First-principles data

1. InAlP2 (P-4m2), chromium substitutional on indium: r2SCAN with HSE06 band edges emission width at 300 K (hole capture at charge -1) 0.22 eV
2. tungstenite (tungsten disulfide) (P6_3/mmc), sulfur monovacancy: HSE06 emission width at 300 K (hole capture at charge -1) 0.17 eV
3. ZnInAlO4 (Cmcm), lithium substitutional on zinc: r2SCAN with HSE06 band edges (remark: further charges may be stable) emission width at 300 K (electron capture at charge 0) 0.67 eV
4. shcherbinaite (vanadium pentoxide), lithium at an interstitial site: HSE06 (remark: further charges may be stable) emission width at 300 K (hole capture at charge 0) 0.66 eV